DFT results

With AM05, we obtain for Pb<sub>5</sub>Sn<sub>3</sub> [No. 123] (remark: doubtful: it includes the strain energy of another functional's geometry) a formation energy of 0.01 eV/atom.